{"compound": "freestanding (-111)-oriented monoclinic ZrO2 (P21/c) thin film with a thickness of 6 cation layers", "system": "bare, doped with 1 La for Zr and 1 interstitial H per 44 Å² cell, dopants in the second cation layer", "method": "r2SCAN+rVV10", "remark": "not checked against measurements", "average effective coordination number (ECN) of lanthanum atoms": 6.7, "mean La–ligand bond length [angstrom]": 2.372, "average Bader charge on the lanthanum atoms [e]": 2.14, "minimum separation d_min between lanthanum and hydrogen atoms [angstrom]": 3.84, "change in bond vectors far from the dopant atoms (mean) [angstrom]": 0.02}